{"formula": "Fe2Pt2Ni5(001) surface", "sg": "C2/m", "case": "film 12.5 angstroms in thickness", "xc": "DFT-r2SCAN", "electron work function [eV]": 5.06}
{"formula": "HfSeTe(100) surface", "sg": "F-43m", "case": "film 9.7 angstroms in thickness", "xc": "DFT (LDA)", "electron work function [eV]": 5.11}
{"formula": "Ca3MgAg2(110) surface", "sg": "P4/mmm", "case": "film 10.3 angstroms in thickness", "xc": "DFT-r2SCAN", "electron work function [eV]": 2.75}
{"formula": "RhAu3Cu4", "sg": "C2/m", "case": "(100) surface, 10.0 Å film", "xc": "DFT-r2SCAN", "electron work function [eV]": 4.90}
{"formula": "RuO3(11-20) surface", "sg": "P6322", "case": "film 9.4 angstroms in thickness", "xc": "DFT-r2SCAN", "electron work function [eV]": 6.79}
{"formula": "Pd6SiSb2(10-10) surface", "sg": "P-62m", "case": "film 6.0 angstroms in thickness", "xc": "DFT-HSE06", "electron work function [eV]": 4.81}
{"formula": "WRhPtNi", "sg": "I-4m2", "case": "(100) surface, 9.5 Å film", "xc": "DFT-HSE06", "electron work function [eV]": 5.05}
{"formula": "ordered Ta0.5Nb0.5W(110) surface", "sg": "P4/mmm", "case": "film 4.5 angstroms in thickness", "xc": "DFT-HSE06", "electron work function [eV]": 4.68}
{"formula": "Hf4RuRh3(100) surface", "sg": "I4/mmm", "case": "film 11.3 angstroms in thickness", "xc": "DFT-PBEsol", "electron work function [eV]": 4.25}
{"formula": "YSc2Pd4Zn(11-20) surface", "sg": "R-3m", "case": "film 6.8 angstroms in thickness", "xc": "DFT-PBEsol", "electron work function [eV]": 3.68}
{"formula": "ZrCuAl(10-10) surface", "sg": "P-62m", "case": "film 22.7 angstroms in thickness", "xc": "r2SCAN+D3(BJ)-ATM", "electron work function [eV]": 3.56}
{"formula": "CrSi(110) surface", "sg": "P4/nmm", "case": "film 10.6 angstroms in thickness", "xc": "DFT-PBEsol", "electron work function [eV]": 4.67, "measured": "CrSi (P213): work function = 3.47 eV (298 K)"}
{"formula": "HfNb2CN2", "sg": "I4mm", "case": "(110) surface, 6.7 Å film", "xc": "v2-sregTM", "electron work function [eV]": 2.96}
{"formula": "Co2GaGe2(0001) surface", "sg": "P-3m1", "case": "film 9.4 angstroms in thickness", "xc": "r2SCAN+rVV10", "electron work function [eV]": 4.79}
{"formula": "Mg6Pt2Ag", "sg": "P-3m1", "case": "(10-11) surface, 10.8 Å film", "xc": "DFT-HSE06", "electron work function [eV]": 3.70}
{"formula": "W3Cr2(001) surface", "sg": "P4/mmm", "case": "film 7.6 angstroms in thickness", "xc": "HSEsol", "electron work function [eV]": 4.44}
{"formula": "CoPd3(11-20) surface", "sg": "R-3m", "case": "film 6.7 angstroms in thickness", "xc": "DFT-r2SCAN", "electron work function [eV]": 4.45}
{"formula": "Ca2PdAu(110) surface", "sg": "Fm-3m", "case": "film 10.0 angstroms in thickness", "xc": "r2SCAN+SOC", "electron work function [eV]": 2.80}
{"formula": "ZrAg4", "sg": "I4/m", "case": "(110) surface, 9.2 Å film", "xc": "DFT-PBEsol", "electron work function [eV]": 4.54}
{"formula": "orthorhombic Ti3Sn(010) surface", "case": "film 5.2 angstroms in thickness", "xc": "rev-vdW-DF2", "electron work function [eV]": 4.31}
{"formula": "ScSe5", "sg": "Cmcm", "case": "2D slab, 2-layer", "xc": "rVV10", "remark": "doubtful", "electron work function [eV]": 5.71}
{"formula": "ScZr8", "sg": "P6/mmm", "case": "(10-10) surface, 22.3 Å film", "xc": "DFT-HSE06", "electron work function [eV]": 4.28}
{"formula": "Ir2RhAl8", "case": "(001) slab, roughly 11 angstroms thick, using the ordered phase's crystallographic axes, outermost aluminum atoms replaced by titanium", "xc": "DFT-HSE06", "remark": "doubtful", "electron work function [eV]": 4.57}
{"formula": "Hf2Zr2N3(001) surface", "sg": "C2/m", "case": "film 10.8 angstroms in thickness", "xc": "DFT-r2SCAN", "electron work function [eV]": 3.52}
{"formula": "TeAsCl", "case": "O-on-Cl substitution (O_Cl) in a sheet, 1-in-12 replacement", "xc": "DFT-r2SCAN", "remark": "doubtful", "electron work function [eV]": 5.39}
{"formula": "La5YAs6", "sg": "C2/m", "case": "(010) surface, 19.3 Å film", "xc": "DFT (LDA)", "electron work function [eV]": 3.42}
{"formula": "Pt2Ni3(101) surface", "sg": "I4/mmm", "case": "film 7.9 angstroms in thickness", "xc": "DFT-PBEsol", "electron work function [eV]": 5.02}
{"formula": "ordered Mg2Si0.25Sn0.75", "case": "(111) slab, thickness of about 12 Å, with substitution of the outermost Mg by Hg", "xc": "DFT-r2SCAN", "remark": "doubtful", "electron work function [eV]": 4.04}
{"formula": "Ag2Cu4Al(11-20) surface", "sg": "R3m", "case": "film 5.5 angstroms in thickness", "xc": "r2SCAN+D3(BJ)-ATM", "electron work function [eV]": 4.17}
{"formula": "InSn2", "case": "(001) slab, approximately 7 Å thick", "xc": "sX-LDA", "electron work function [eV]": 4.13}
{"formula": "Au3GeSb(010) surface", "sg": "P-1", "case": "film 12.4 angstroms in thickness", "xc": "DFT-r2SCAN", "electron work function [eV]": 4.69}
{"formula": "Ti3VCN3", "sg": "R3m", "case": "(11-20) surface, 5.9 Å film", "xc": "HSEsol", "electron work function [eV]": 3.63}